Computed values

aqueous-phase scission of the silicon–oxygen bond in SiF3-OSiH3 (a molecular model for SiO2) by the OH⁻ ion, associative attack at 1 molar etchant, with 4 more water molecules included explicitly by DLPNO-CCSD(T)/CBS//B3LYP-D4 plus ωB97M-V/SMD solvation (remark: this method missed its lab check) -> complexation free energy at 25 °C (reactant complex minus separated reactants) 36.2 kJ mol⁻¹, relative free energy ΔG of the adduct IM1 at 25 °C (separated reactants taken as zero) -73.3 kJ mol⁻¹, ΔG of TS2 vs. separated reactants (Si–O formation, 25 °C) -39.3 kJ mol⁻¹, Gibbs free energy of the second intermediate (adduct) relative to the separated reactants at 25 °C -39.8 kJ mol⁻¹, ΔG(INT3, adduct) vs. separated reactants at 25 °C 3.7 kJ mol⁻¹, ΔG_IM4 relative to the sum of the isolated reactants (adduct, T = 25 °C) -19.8 kJ mol⁻¹
clean Au(100) surface after uptake of 8.9 I atoms/nm², removal of one surface atom as AuI2(g), cell area 1.34 nm² by rev-vdW-DF2//r2SCAN+rVV10 (remark: not checked against measurements; a rebuilt layer, which a real surface needn't reach; an upper bound) -> lowest removal energy found among the sites, with any ligands supplied by the surface 1.51 eV
reaction TaCp(CO)3* → Ta(CO)3* + (Cp)* on N-terminated ε-TaN(10-11) by harmonic transition-state theory on RPBE//rev-vdW-DF2 -> log10 of the forward rate constant in s⁻¹ at 200 °C 13.0, log10 of the forward rate constant in s⁻¹ at 300 °C 13.1, log10 of the forward rate constant in s⁻¹ at 400 °C 13.1, log10 of the reverse rate constant in s⁻¹ at 300 °C, per site at unit coverages 10.8
AlOs (space group Pm-3m, No. 221), rearranged defect that replaces one Al with N by DFT-r2SCAN (remark: not checked against measurements; may not be converged with the cell's size; may depend on the cell's size; probably only metastable against splitting into two defects) -> formation energy relative to that of off-center N on Al's site -0.11 eV
ZrC (zirconium carbide) (space group Fm-3m, No. 225), vacancy-mediated migration of Rh, substitutional on the C site, paired with V_C by PBEsol on r2SCAN geometries (remark: not checked against measurements) -> solute–vacancy binding enthalpy at 0 K (positive when the pair is bound) 0.33 eV
cubic indium oxide, Si-vacancy pair (Si(In)–v(In)), charge -2, C1 symmetry, local vibrational mode: the 2nd highest of 4 by DFT-r2SCAN (remark: its lab check passed, but had no case like this) -> ²⁸Si→³⁰Si isotope shift of the harmonic frequency for the defect's Si atom -4.0 cm-1
Al(CH3CH(CH2)CH3)3 adsorbed on Al/Ni-terminated NiAl(110) precovered with 1.2 iPr-amd per nm², 1.64 nm² cell, iPr-amd: N,N'-diisopropylacetamidinate by r2SCAN+rVV10//rev-vdW-DF2 (remark: the same calculation in rev-vdW-DF2 missed its lab check on clean surfaces; it may split as it lands; an adsorbed state may be short-lived; it binds differently on the clean surface) -> adsorption energy difference from the bare surface (positive if weaker) 0.73 eV
a 4-atom Fe cluster on bare wurtzite ZnO(10-10), lowest heaped or upright form by r2SCAN+rVV10 -> smallest Fe-Fe separation within the cluster 2.33 Å, minimum distance to surface O atoms 1.92 Å, cluster charge by Bader (QTAIM) partitioning 0.94 e, cluster-projected net spin moment, Hirshfeld scheme 13.6 μB, energy to detach the cluster from the support with its shape held frozen (positive if bound) 5.01 eV
Ga2O3 in the amorphous phase, O atom (neighbours Ga at 1.84 Å (which has 4 O), Ga at 1.88 Å (5 O), Ga at 1.89 Å (4 O)), pristine, quenched model 5, 1 eV broadening, energies calibrated against the measured ZnO peak by r2SCAN with half a core hole (remark: not checked against measurements; a learned potential made the glass) -> O K-edge absorption intensity at the top of peak 1 of 3 (as a cross section) 1.09 Mb, σ_abs at O K-edge peak 2 of 3 1.52 Mb, O K-edge NEXAFS cross section at the 3rd of 3 maxima 0.46 Mb
2H-stacked MoTe2 (P63/mmc) in which vanadium substitutes for 3.12% of the molybdenum atoms (impurity density 4.1×10²⁰ cm⁻³), bulk layered material, ordered neutral dopants, lattice constants fixed at pristine r2SCAN+rVV10 values, SOC neglected by r2SCAN on r2SCAN+rVV10 geometries (remark: the same calculation in HSE06 missed its lab check) -> optical effective mass along c of the undoped host in the rigid-band approximation at the same hole concentration 2.65 m_0, optical effective mass perpendicular to the c axis of the undoped host in the rigid-band approximation at the same hole concentration 1.06 m_0
In-Zn-O in the amorphous phase (In:Zn at. ratio 1:5), Zn atom (bonded to 4 O; 2.88 Å from the defect) at an O vacancy holding two H (charge +2; as one H on metal and a hydroxyl; the missing O was bonded to 2 In and 2 Zn; nearest metals Zn at 1.9 Å, Zn at 1.9 Å, In at 2.6 Å, In at 2.9 Å and Zn at 3.3 Å) by DFT-r2SCAN (remark: such values missed their lab check; a learned potential made the glass) -> nuclear quadrupole coupling constant C_Q of ⁶⁷Zn 23.6 MHz, electric field gradient asymmetry parameter 0.85
AbC AbC-stacked ZrSSe/SnS2 heterobilayer with ZrSSe on top, ordered S-Zr-Se from the bottom, sites labeled bottom to top, uppercase for anions and lowercase for cations, strained to the same lattice parameter by optB86b-vdW (remark: not checked against measurements) -> change in electrostatic potential from the bottom vacuum to the top vacuum 41.7 mV, interlayer shear mode frequency in the rigid-layer approximation 19.1 cm-1, layer-breathing mode (LBM) frequency for rigid layers 34.8 cm-1
HfO2 (space group Pca21), C on O's site next to F on O's site, charge 0, spin 1/2, on the O site with 3 Hf at a mean 2.10 Å and the O site with 4 Hf at a mean 2.18 Å, about C1 symmetry, nucleus: O with 4 Hf at 2.12 to 2.25 Å, 2.56 Å from the atom with the most spin by r2SCAN on HSE06 geometries (remark: this charge is never the stable one; the electron may be partly the host's own; in a test radical the isotropic part was over 25% off the all-electron value) -> ¹⁷O isotropic hyperfine coupling constant -32.1 MHz, anisotropic part b of the ¹⁷O hyperfine interaction (A∥ = a_iso + 2b) -9.50 MHz
five-coordinate site of α-AlF3(01-12), ligand transfer F* + SiCl4 → Cl* + SiFCl3, which hands Cl to a top Al atom (originally bonded to 5 F; already with 1 Cl in place of as many F), cell area 1.92 nm² by RPBE//r2SCAN+rVV10 (remark: not checked against measurements) -> E_ads before reaction (negative = bound) 0.39 eV
GaAs (space group F-43m), As vacancy at the perfect screw dislocation, Burgers vector 1/2⟨110⟩, line along ⟨110⟩, core structure: glide set, reconstructed with a double period, one defect per 16.0 Å of line by HSE06 on r2SCAN geometries (remark: the same calculation in r2SCAN missed its lab check in Si) -> binding energy to the dislocation (positive = attractive) at a Fermi level 0.17 eV above the VBM 1.78 eV, binding energy to the dislocation (positive = attractive) at a Fermi level 1.16 eV above the VBM 2.32 eV
H-terminated diamond(001)-(2×1), neutral S atom on C's site, surface supercell of 1.01 nm² by RPBE//r2SCAN+rVV10 (remark: r2SCAN+rVV10 missed its lab check; a carrier lies partly on the slab's underside; its electronic state is in doubt; the dopant has lost some of that site's bonds) -> second-layer (first subsurface layer) segregation energy, referenced to the ninth layer, negative if favourable -5.11 eV, E(layer 3, under a dimer row) − E(layer 9) -1.51 eV